First-principles data

Ge$_3$Te$_4$ [R$\bar{3}$m] by DFT-r2SCAN → density 5.79 g/cc, cohesive energy of the solid 2.96 eV/atom, Fermi-level density of states 0.336 per eV per atom
NaZn$_2$(HPO$_4$)(PO$_4$) [P$\bar{1}$] by r²SCAN+rVV10 → density 3.27 g/cc, E$_{compound}$ − E$_{competing}$ phases -3 meV/atom, cohesive energy of the solid 4.77 eV/atom
CoNi [R$\bar{3}$m] by DFT-r2SCAN → density 9.22 g/cc, E$_{compound}$ − E$_{competing}$ phases 40 meV/atom, cohesive energy of the solid 4.67 eV/atom, Fermi-level density of states 1.00 per eV per atom
Sn$_2$Te$_5$ [R$\bar{3}$m] by vdW-DF-cx → density 6.57 g/cc, Fermi-level density of states 0.182 per eV per atom
LaSi$_2$ (lanthanum disilicide) [P6/mmm] by DFT-r2SCAN → density 4.98 g/cc, E$_{compound}$ − E$_{competing}$ phases 33 meV/atom, cohesive energy of the solid 5.09 eV/atom, Fermi-level density of states 0.69 per eV per atom; vs experiment: LaSi2 (tetragonal, ThSi2 type, I41/amd): density = 5 g/cm³
LaRhSi [P2$_1$3] by DFT-r2SCAN → density 6.86 g/cc, cohesive energy of the solid 5.73 eV/atom, Fermi-level density of states 0.305 per eV per atom
LiBa$_3$CeMgCd$_4$As$_7$ [R3m] by DFT-r2SCAN → density 5.61 g/cc, E$_{compound}$ − E$_{competing}$ phases 24 meV/atom, cohesive energy of the solid 3.20 eV/atom
Y$_3$N$_2$S [P$\bar{3}$m1] by DFT-r2SCAN → density 5.43 g/cc, E$_{compound}$ − E$_{competing}$ phases 6 meV/atom, cohesive energy of the solid 6.20 eV/atom, Fermi-level density of states 0.20 per eV per atom